Computed values

Within r²SCAN+rVV10, RbI3O8 (P-4) is found to have a computed smallest direct band-gap energy Eg,dir of 3.62 eV and a computed band gap in the presence of spin-orbit coupling of 3.30 eV.
Within r²SCAN+rVV10, rhombohedral YIn2GaBr6 (R3) is found to have a hole eff. mass (ab plane) of 0.70 m0 and a hole eff. mass (c direction) of 4.2 m0.
hexagonal Y3Mg3PtCuAg (P-6) was studied in r²SCAN, where its stiffness coefficient c11 equals 90.6 GPa, its stiffness coefficient c12 equals 45.2 GPa, its stiffness coefficient c13 equals 63.9 GPa, its stiffness coefficient c33 equals 87.0 GPa and its stiffness coefficient c44 equals 37.1 GPa.
Within r²SCAN, tetragonal Li4MgPt2Al (P-4m2) is found to have an unscreened intraband plasma energy of 5.66 eV, a lowest principal unscreened plasma frequency of 5.07 eV, a position of the lowest plasmon resonance of 7.43 eV, a −ε1/ε2 at 633 nm of 1.4, a fraction of incident sunlight absorbed by an opaque specimen of 24 % and a visible light transmittance of a 10 nm film of 39 %.
BaPd5 (P6/mmm) was studied in r²SCAN, where its spectral reflectance R(λ) at 450 nm equals 55 %, its spectral reflectance R(λ) at 550 nm equals 53 %, its spectral reflectance R(λ) at 633 nm equals 60 % and its spectral reflectance R(λ) at 650 nm equals 61 %.
orthorhombic Sc6Mg5Sn (Cmmm) was studied in r²SCAN, where its average QTAIM charge of Sc equals 1.00 e, its average QTAIM charge of Mg equals -0.61 e and its average QTAIM charge of Sn equals -2.71 e.
Within r²SCAN, tetragonal CrRh5As (P4/mmm) is found to have a bare plasma frequency ωpl of 4.11 eV, a Fermi-surface rms average of vF of 3.45 ×10⁵ m/s, a figure of merit ρ0λ of 10.9 ×10⁻¹⁶ Ω m², a min. plasma freq. of 3.33 eV, a maximum Drude plasma frequency of 4.45 eV and a ρ × λ (best axis) of 9.49 ×10⁻¹⁶ Ω m².
Zr2WAl3 (R-3m) was studied in r²SCAN, where its stiffness coefficient c11 equals 257 GPa, its stiffness coefficient c12 equals 80.2 GPa, its stiffness coefficient c13 equals 90.1 GPa, its stiffness coefficient c33 equals 278 GPa, its stiffness coefficient c44 equals 107 GPa and its stiffness coefficient c14 equals 11.5 GPa.